Computed values

Calculations on a substitutional tungsten impurity at the aluminum site in w-aluminium nitride (charge +2, spin 1/2, about Cs symmetry, nucleus: N with 1 W at 1.94 Å and 3 Al at 1.94 to 1.95 Å, 1.94 Å from the atom with the most spin) with hybrid DFT (HSE06) yield an a_iso(¹⁴N) of -1.49 MHz, a dipolar hyperfine coupling T of ¹⁴N (A∥ = A_iso + 2T) of 3.56 MHz, a ¹⁴N quadrupole coupling constant e²qQ/h of -0.84 MHz, an asymmetry of the EFG tensor of 0.14, a spin-up minus spin-down electron count in the atom's Voronoi cell of 0.066 electrons and a p contribution to the site's PAW-sphere spin magnetisation of 0.024 electrons.